When titanium scandium bromide (TiScBr₆) [R3̄] is calculated with PET-OMat-S (machine-learned potential), the frequency of the lowest Γ-point optical mode (negative values denote imaginary frequencies) is 59.59 cm^-1.